Calculated properties

HSE06+D3 gives TlCl2Br (Cm) a lattice parameter a of 6.763 Å, a lattice parameter b of 11.59 Å, a c lattice constant of 6.665 Å, a density of 4.771 g/cm^3, a mean nearest-neighbour distance of 2.631 Å and a lattice parameter β (conventional cell) of 108.8 degrees.